First-principles data

r2SCANh predicts that LiZnTaO4 (Imma) has an average volume per atom of 10.9 Å³ per atom.
r2SCAN+rVV10 gives DySi3O (R-3m, #166) an average volume per atom of 18.2 Å³ per atom.
r2SCAN meta-GGA predicts that Ag$_2$HgGeS$_4$ (I$\bar{4}$2m, No. 121) has an average volume per atom of 23.1 Å³ per atom.
r2SCAN meta-GGA predicts that Li$_2$Pd$_4$As (P4/mmm, No. 123) has an average volume per atom of 14.4 Å³ per atom.